Calculated properties

cubic Fe4Co8Si3Ge [#221] by MS2 (remark: doubtful: it includes the strain energy of another functional's geometry) => E_form -0.4 eV per atom
hexagonal Zr6Ga2P [#189] by N12 => E_form -0.8 eV per atom
rhombohedral CaCu2Si [#166] by r²SCAN => E_form -0.3 eV per atom
hexagonal TiNbGaC [#186] by PBEsol => E_form -0.8 eV per atom
Cs4SrCaMg2Bi4 [I-42m] by PET-MAD-S 1.6 (machine-learned potential) => E_form -0.8 eV per atom
tetragonal PtCoCu2Al4 [#139] by HSE06 (remark: doubtful: it includes the strain energy of another functional's geometry) => E_form -0.5 eV per atom
tetragonal Cu3ScAl2SiSe8 [#81] by AM05 (remark: doubtful: it includes the strain energy of another functional's geometry) => E_form -0.6 eV per atom
rhombohedral AgNCO [#148] by r²SCAN+D3(BJ)-ATM => E_form 0.3 eV per atom
tetragonal VWO4 [#109] by PBEsol => E_form -2.3 eV per atom
rhombohedral tin arsenide (SnAs) [#160] by r²SCAN+D3(BJ) => E_form -0.1 eV per atom
monoclinic In3GaBNP4 [#8] by PBEsol => E_form -0.1 eV per atom
tetragonal Ir12SnGe3 [#111] by PBEsol => E_form -0.1 eV per atom
tetragonal Y4Ru3Ni [#139] by r²SCAN => E_form -0.3 eV per atom
trigonal SnPt4Se10 [#164] by OFR2 (remark: doubtful: it includes the strain energy of another functional's geometry) => E_form -0.4 eV per atom
orthorhombic Mo2Rh4CoNi [#46] by r²SCAN => E_form -0.1 eV per atom
monoclinic SrVSbO6 [#8] by vdW-DF2 => E_form -2.3 eV per atom